First-principles data

A Zn atom (bonded to 4 O and 1 H; to 4 O without the defect; 1.82 Å from the defect) at interstitial H (charge -1; as H on metal; nearest metals Zn at 1.7 Å, Zn at 1.8 Å, Ga at 3.0 Å, Ga at 3.0 Å and Zn at 3.2 Å) in InGaZnO4 in the amorphous phase was studied in DFT-r2SCAN (remark: not checked against measurements; a learned potential made the glass; usually not the lowest form at this charge; without the cell's charged background, about 0.2 eV higher per unit of positive charge; with the core hole its sign may differ), where its initial-state Zn 1s core-level binding energy shift relative to the Zn average in the defect-free film equals 0.25 eV and its defect-induced initial-state shift in the Zn 1s binding energy of the same atom equals -0.12 eV.
Within DFT-r2SCAN, a Zn atom (neighbours O at 1.90, 1.97 and 2.01 Å; H at 1.65 Å; nearest metal Ga at 2.89 Å; 1.65 Å from the defect) at interstitial H (charge -1; as H on metal; nearest metals Zn at 1.7 Å, Ga at 1.7 Å, Zn at 2.3 Å, Zn at 2.7 Å and Ga at 3.1 Å) in amorphous In-Ga-Zn oxide (In:Ga:Zn = 4:1:1) (remark: not checked against measurements; a learned potential made the glass; usually not the lowest form at this charge; without the cell's charged background, about 0.2 eV higher per unit of positive charge; with the core hole its sign may differ) is found to have an initial-state Zn 1s core-level binding energy shift relative to the Zn average in the defect-free film of 0.37 eV and a defect-induced initial-state shift in the Zn 1s binding energy of the same atom of -0.05 eV.